Computed values

Formula  Symmetry  Case  measured  Method  Remark  Result
Al2PdRhFe2Ti2  No. 115  -  -  DFT-r2SCAN  -  average DOS within approximately ±0.2 eV of the Fermi level 0.317 states/eV per atom; spin polarization around the Fermi energy 91.29 %; maximum local spin moment 1.173 μB
Al2Ga3N4P  No. 160  +2.4% uniaxial strain along [0001]  -  DFT-r2SCAN  -  average DOS within approximately ±0.2 eV of the Fermi level 0.062 states/eV per atom; E(ε) − E(0) 7.021 meV/atom; uniaxial tensile stress (negative in compression) 7.758 GPa
NiFe3Cu4  No. 115  -  -  DFT-HSE06  -  average DOS within approximately ±0.2 eV of the Fermi level 0.396 states/eV per atom; spin polarization around the Fermi energy -33.51 %; maximum local spin moment 3.287 μB
Al5Mn2Cr  No. 139  -  -  v2-sregTM  -  average DOS within approximately ±0.2 eV of the Fermi level 0.498 states/eV per atom; spin polarization around the Fermi energy -4.27 %; maximum local spin moment 2.168 μB
Ta3PbC  Cmcm  -  -  DFT-PBEsol  -  average DOS within approximately ±0.2 eV of the Fermi level 0.536 states/eV per atom; Voigt–Reuss–Hill shear modulus 62.51 GPa; Hill-averaged Young's modulus 165.7 GPa; ν (Hill average) 0.325; polycrystalline longitudinal sound velocity 3.984 km/s; shear sound speed (polycrystalline) 2.028 km/s
LaPtGaN  P4/nmm  +1.2% uniaxial strain along [100]  -  WC  -  average DOS within approximately ±0.2 eV of the Fermi level 0.334 states/eV per atom
Pt5ZnP  P4/mmm  at 2.5 GPa  -  DFT-r2SCAN  -  average DOS within approximately ±0.2 eV of the Fermi level 0.415 states/eV per atom
Ni2Co3Mn3  No. 71  +3% biaxial strain in the (100) plane, other dimensions held  -  HSE12s  -  average DOS within approximately ±0.2 eV of the Fermi level 0.571 states/eV per atom; spin polarization around the Fermi energy -62.60 %; maximum local spin moment 3.947 μB
1T-WSe2  -  -  -  GFN1-xTB (tight binding)  -  average DOS within approximately ±0.2 eV of the Fermi level 0.269 states/eV per atom; average v_F 4.898 10⁵ m/s
Ag2PdTe  No. 63  -  -  DFT-r2SCAN  -  average DOS within approximately ±0.2 eV of the Fermi level 0.111 states/eV per atom
ordered TiMnIrGa0.5Al0.5  No. 115  on the lattice of Ti2Mn2Co2GaAl  -  DFT-r2SCAN  doubtful  average DOS within approximately ±0.2 eV of the Fermi level 0.795 states/eV per atom; spin polarization around the Fermi energy -37.69 %; maximum local spin moment 3.124 μB; orbital moment of the most magnetic element 0.064 μB
Mg5Zr3  I4/mmm  -  -  DFT (LDA)  -  average DOS within approximately ±0.2 eV of the Fermi level 1.046 states/eV per atom
HgS  No. 194  -  -  DFT (LDA)  -  average DOS within approximately ±0.2 eV of the Fermi level 0.274 states/eV per atom; average v_F 4.220 10⁵ m/s
TlGeTe3  No. 11  at 1 GPa  -  DFT-PBEsol  doubtful: the cells may differ in a second way, such as a distortion that only some of them made, so their differences needn't come from the stated change  average DOS within approximately ±0.2 eV of the Fermi level 0.382 states/eV per atom
Cd2EuP2  No. 164  -  -  DFT (LDA)  -  average DOS within approximately ±0.2 eV of the Fermi level 0.207 states/eV per atom; spin polarization around the Fermi energy 90.42 %; maximum local spin moment 6.701 μB
BiPtSe  No. 31  -  -  WC  -  average DOS within approximately ±0.2 eV of the Fermi level 0.531 states/eV per atom
PtAl2Ti  No. 123  -  -  DFT-r2SCAN  -  average DOS within approximately ±0.2 eV of the Fermi level 0.477 states/eV per atom; average v_F 5.044 10⁵ m/s
MnCo2Ge  Fm-3m  -1.6% biaxial strain in the (001) plane  unstrained MnCo2Ge (Fm-3m): ordered moment 3.61 μB (for Mn, spin moment, neutron scattering)  DFT-HSE06  -  average DOS within approximately ±0.2 eV of the Fermi level 0.337 states/eV per atom; spin polarization around the Fermi energy 0.25 %; maximum local spin moment 3.568 μB
Mo2La2C3  No. 12  +3% biaxial strain in the (100) plane, other dimensions held  -  TM  doubtful: the average over energy may be far from the value at the Fermi level itself, and can even change the other way  average DOS within approximately ±0.2 eV of the Fermi level 0.450 states/eV per atom
RhHf2  No. 139  -  -  BEEF-vdW  -  average DOS within approximately ±0.2 eV of the Fermi level 0.755 states/eV per atom; average v_F 3.613 10⁵ m/s
Ga2In  No. 139  +3% biaxial strain in the (001) plane, other dimensions held  -  HSE12s  -  average DOS within approximately ±0.2 eV of the Fermi level 0.395 states/eV per atom; average v_F 14.03 10⁵ m/s
ordered Ta0.5Nb0.5Rh3  No. 123  -4.5% biaxial strain in the (001) plane  -  MS1  -  average DOS within approximately ±0.2 eV of the Fermi level 0.445 states/eV per atom; E(ε) − E(0) 108.3 meV/atom; mean in-plane stress σ_∥ (positive = tensile) -28.53 GPa
AuSrO2  No. 166  -  -  DFT-r2SCAN  -  average DOS within approximately ±0.2 eV of the Fermi level 1.561 states/eV per atom; average v_F 1.311 10⁵ m/s; Voigt–Reuss–Hill shear modulus 13.43 GPa; Hill-averaged Young's modulus 37.60 GPa; elastic modulus C11 78.73 GPa; elastic modulus C12 36.55 GPa
Y2Cr2CSi2  C2/m  -  -  optB88-vdW  -  average DOS within approximately ±0.2 eV of the Fermi level 0.414 states/eV per atom